Calculated properties

Crystal	Space group	Method	Mixing energy relative to HfTiCl8 and HfTiBr8 in the P2 structure [meV atom⁻¹]
HfTiBr5Cl3	P1	PBE+D3(BJ)	2.005